Calculated properties

crystal; space group; theory; remark; ΔH_mix relative to SnGeF₄ (P21) and PbGeF₄ (P21) [meV atom⁻¹]
SnPbGe2F8; P1; SevenNet-l3i5 (machine-learned potential); doubtful: it includes the strain energy of another functional's geometry; 3.105